Calculated properties

When the vacancy-Hf pair (V_{Zr}–Hf_{Zr}) in monoclinic ZrO2 is calculated with PBE0 (remark: Hf_Zr–v_Zr can rearrange into a lower defect; v_Zr can rearrange into a lower defect), the binding energy (positive if they attract) (Hf_Zr(0) + v_Zr(-4) → Hf_Zr–v_Zr(-4)) is 0.08 eV.

We ran DFT (r2SCAN) on Bi on Si's site next to interstitial N in diamond cubic Si (space group Fd-3m) and found that its binding energy (positive if they attract) (Bi_Si(+1) + N_i(+1) → Bi_Si–N_i(+2)) is 0.21 eV, its binding energy (positive if they attract) (Bi_Si(+1) + N_i(0) → Bi_Si–N_i(+1)) is 0.53 eV and its binding energy (positive if they attract) (Bi_Si(+1) + N_i(-1) → Bi_Si–N_i(0)) is 0.96 eV.

When O on As's site next to Zn on Ga's site in zinc-blende GaAs (space group F-43m) is calculated with DFT (r2SCAN), the binding energy (positive if they attract) (O_As(+1) + Zn_Ga(-1) → O_As–Zn_Ga(0)) is 0.74 eV.

We ran hybrid DFT (HSE06) on the H-vacancy pair (H_{i}–V_{Si}) in alpha-quartz SiO2 and found that its binding energy (positive if they attract) (v_Si(0) + H_i(+1) → v_Si–H_i(+1)) is 1.84 eV and its binding energy (positive if they attract) (v_Si(-1) + H_i(+1) → v_Si–H_i(0)) is 3.83 eV.